We ran r2SCAN+rVV10 on ordered Mg0.25Hg0.25Zn0.5Se in I-42m, tetragonal and found that its conduction-band effective mass parallel to the ab plane is 0.14 m₀ and its electron mass parallel to the c-axis is 0.15 m₀.
When NaYSi2O6 in C2/c, monoclinic is calculated with DFT-r2SCAN, the effective mass mn* for electrons 16° away from [10−1] is 0.49 m₀, the effective mass mn* for electrons 24° away from [101] is 0.50 m₀ and the electron effective mass along b is 0.51 m₀.
When KHgAsCl6 in P312, trigonal is calculated with r2SCAN+rVV10, the conduction-band effective mass parallel to the ab plane is 0.99 m₀ and the electron mass parallel to the c-axis is 1.1 m₀.
We ran r2SCAN+rVV10 on Bi2Sn3Te6 in R-3m, rhombohedral and found that its conduction-band effective mass parallel to the ab plane is 0.19 m₀ and its electron mass parallel to the c-axis is 0.76 m₀.
When Na2LaCeTi4O12 in C2, monoclinic is calculated with r2SCAN+U, the effective electron mass along a* is 0.85 m₀, the electron mass parallel to the c-axis is 0.98 m₀ and the electron effective mass along b is 0.98 m₀.
When RaSrI4 in R-3m, rhombohedral is calculated with r2SCAN+rVV10, the conduction-band effective mass parallel to the ab plane is 0.54 m₀ and the electron mass parallel to the c-axis is 0.52 m₀.
We ran DFT-r2SCAN on Sr2LaGa11O20 in Cm, monoclinic and found that its electron effective mass along b is 0.34 m₀, its electron mass parallel to the c-axis is 0.35 m₀ and its effective electron mass along a* is 0.37 m₀.
We ran r2SCAN+rVV10 on K2SiO2(OH)2·5H2O in P21 and found that its effective mass mn* for electrons 26° away from [10−1] is 0.53 m₀ and its electron effective mass perpendicular to that direction is 0.51 m₀.
We ran r2SCAN+rVV10 on Tl2ZrBr2Cl4 in C2/m, monoclinic and found that its me* at 3° from the (100) plane normal is 1.3 m₀, its electron effective mass along b is 2.8 m₀ and its electron effective mass at 3° from the c axis is 3.0 m₀.
We ran r2SCAN+rVV10 on TlSrSmBr6 in P-31c, trigonal and found that its conduction-band effective mass parallel to the ab plane is 1.7 m₀ and its electron mass parallel to the c-axis is 1.2 m₀.
We ran r2SCAN+rVV10 on C10H8F3LiN4O in P-1, triclinic and found that its effective mass mn* for electrons 12° away from [1−10] is 11 m₀ and its effective mass mn* for electrons 17° away from [110] is 16 m₀.
When RbNbH2Cl8 in P-1, triclinic is calculated with r2SCAN+rVV10, the me* at 4° from a is 3.0 m₀, the electron effective mass at 16° from the c axis is 6.1 m₀ and the electron effective mass at 4° from the normal to the ac plane is 20 m₀.
We ran r2SCAN+rVV10 on Cs2(C6HO4Cl2)2(C6H2O4Cl2)·6H2O in P-1, triclinic and found that its electron mass parallel to the c-axis is 3.5 m₀.
When K2BeTe2 in Ibam, orthorhombic is calculated with r2SCAN+rVV10, the electron mass parallel to the c-axis is 0.62 m₀, the effective electron mass in the a direction is 0.71 m₀ and the electron effective mass along b is 1.0 m₀.
We ran DFT-r2SCAN on YTaPt2Sn2 in Pmn21, orthorhombic and found that its electron mass parallel to the c-axis is 0.64 m₀, its effective electron mass in the a direction is 0.88 m₀ and its electron effective mass along b is 1.4 m₀.
We ran DFT-r2SCAN on Ag3ClF2 in Pmmn, orthorhombic and found that its effective electron mass in the a direction is 0.33 m₀, its electron effective mass along b is 0.39 m₀ and its electron mass parallel to the c-axis is 0.40 m₀.